DFT results

optB88-vdW//rev-vdW-DF2 predicts that the surface reaction cyclo[C(CC)CCCHCHCH](a) → CCHCHCHC(C)CC(a) on the Mo(321) facet (remark: the same calculation in rev-vdW-DF2 missed its lab check) has an intrinsic activation energy of the surface step, from the adsorbed reactant of 0.97 eV.

r²SCAN on r²SCAN+rVV10 geometries gives the reaction Si-H + NH3 → Si-NH2 + H2 of one molecule with one Si-H bond in hydrogenated a-SiCN containing 39 atom % H (Si$_{36}$N$_{22}$C$_{28}$H$_{54}$ supercell) (one representative scissile bond of 1.49 Å, first coordination shells: 1 H and 3 C around the attacked Si, 1 Si around the leaving H) (remark: barely checked against measurements; the glass is a bond-switching model; probably about 0.2 eV too low, to judge by coupled cluster on molecules) a transition-state energy relative to the gas-phase molecule and pristine glass of 1.91 eV and a transition-state energy above the molecule's lowest state beside the bond of 1.76 eV.

ωB97M-V//ωB97X-D3(BJ) gives gaseous SiMe3(OMe) (name: methoxytrimethylsilane) (remark: not checked against measurements) a vertical ionization potential of 9.80 eV and an IE_ad of 9.21 eV.

B3LYP-D4/C-PCM predicts that the first transition state in the aqueous cleavage of the Si-O bond of Si(OH)3-OH by HF (no further explicit waters, etchant at 1 mol/L, associative path; at this point: Si-F forms and H transfer) has a distance between the central Si and the leaving O of 1.757 Å, an abs(ν$_{imag}$) of 339 cm^-1, a d(Si–F) of the forming bond of 2.242 Å and a forming bond–leaving group bond angle of 68 degrees.

PBE0-D3(BJ)//ωB97X-D3(BJ) predicts that the gas-phase protolysis Cu(iPr-amd) + CH3OH → Cu(CH3O) + HiPr-amd (HiPr-amd: N,N'-diisopropylacetamidine, iPr-amd: N,N'-diisopropylacetamidinate) (remark: the same calculation in ωB97M-V missed its lab check on transition metals' reaction enthalpies) has a molar reaction enthalpy Δ$_r$H at T = 298 K of 60.1 kJ/mol.

r2SCAN gives crystalline germanium (Fd-3m) with 2.0×10²⁰ cm⁻³ of bismuth impurities occupying 0.463% of the lattice sites (neutral dopants in a periodic supercell, undoped r2SCAN lattice parameters, without SOC, CBM taken at L) (remark: the same calculation in HSE06 missed its lab check; the sampled k-points may miss some valleys) an optical gap widening in a charged cell of the undoped host with as many extra electrons and a uniform positive background of 0.298 eV, an optical effective mass of the undoped host with the same number of electrons added in a jellium background of 0.135 m_e and a bare plasma energy of the jellium-doped host at the same electron density of 1.44 eV.

rev-vdW-DF2 gives ligand dissociation Ni(CH$_3$N(CH$_2$)CH$_2$CH$_2$N(CH$_3$)CH$_3$)* → Ni* + CH$_3$N(CH$_2$)CH$_2$CH$_2$N(CH$_3$)CH$_3$* on the mixed Al/Ni-terminated (110) face of NiAl (remark: this method puts whole depositions too far uphill) a reaction energy at infinite separation of the adsorbed species of 0.52 eV.

r²SCAN on r²SCAN+rVV10 geometries predicts that a surface In atom (bonded to 4 O, and to Cl of the adsorbate; 1.4 Å below the adsorbate-free surface's top heavy atom) beside intact adsorbed Si2Cl6 on a-InGaZnO$_4$ (6.9 OH/nm²) (adsorption density 0.86 nm⁻²) (remark: one small patch, and a learned potential made the glass; the surface is metastable, as it has a lower form; at best metastable, as a reacted form is lower; a bond of the surface opens) has a Bader charge on In in the ground state of 1.91 e and a Bader charge on In in the core-hole state, including the charge of the hole of 2.30 e.

r²SCAN + T-matrix and Boltzmann transport predicts that F on O's site in monoclinic HfO2 (P21/c) (threefold O site, charge +1, no free-carrier scattering, 1e20 defects/cm³) (remark: this method missed its lab check on dopants that give free carriers; the defect's scattering is probably a little low; the host's anharmonic force constants fit less well than usual) has a ⟨τ$_{ph}$-def⁻¹⟩ at 1.5 THz (IFC perturbation only) of 0.36 ns⁻¹, a ⟨τ$_{ph}$-def⁻¹⟩ at 2 THz (IFC perturbation only) of 1.2 ns⁻¹, a ⟨τ$_{ph}$-def⁻¹⟩ at 3 THz (IFC perturbation only) of 7.7 ns⁻¹, a ⟨τ$_{ph}$-def⁻¹⟩ at 4 THz (IFC perturbation only) of 19 ns⁻¹, a ⟨τ$_{ph}$-def⁻¹⟩ at 6 THz (IFC perturbation only) of 28 ns⁻¹ and a ⟨τ$_{ph}$-def⁻¹⟩ at 8 THz (IFC perturbation only) of 46 ns⁻¹.

HSE06 predicts that a C dopant on an O site in trigonal YOF has a zero-phonon energy for hole capture at a centre of charge +1 of 3.33 eV, a relaxation energy E$_{rel}$ (hole capture, initial charge +1) of 1.38 eV, an average phonon energy ⟨ħω⟩ for hole trapping at a defect of charge +1 of 72 meV, a lower-bound estimate of the Huang–Rhys parameter S for hole trapping in charge state +1 of 19.3, a classical activation barrier to radiationless hole capture at a centre of charge +1 of 0.68 eV and a luminescence band maximum for radiative capture of a hole by the defect with charge +1 of 1.94 eV.

r²SCAN+rVV10 gives SiCl$_4$ on clean Ti(0001) (intact molecule, surface coverage 0.84 nm^-2) (remark: the slab's magnetism is unchecked; the slab's magnetism is probably much exaggerated; at best metastable, as a reacted form is lower in r2SCAN+rVV10; some Bader basins are ill defined) a net charge of the adsorbed species by Bader partitioning of -0.22 e.

transition-state theory on r²SCAN+rVV10 gives pentakis(dimethylamido)tantalum adsorbed on a full inhibitor layer of acetic acid (bound by AcOH → C2H3O2* + ½ H2; 7.4 per nm²), less one molecule per cell, on pristine W(110) (1.48 nm² slab cell, gas phase at 10 Pa) (remark: not checked against measurements; with estimated vibrations) a log10 of the equilibrium site occupancy (fraction of sites) by the intact molecule at 250 °C, neglecting reactions of -10.8.